First-principles data

hexafluorobutadiene adsorbed on bare In0.5Ga0.5As(110), undissociated, 0.69 molecules/nm² by r²SCAN+rVV10 (remark: the alloy is an ordered stand-in) => shortest adsorbate–surface C–Ga distance 2.05 Å, shortest adsorbate–surface C–As distance 2.00 Å, largest adsorption-induced change in C-C bond length 0.177 Å, largest C-F bond length change upon adsorption 0.097 Å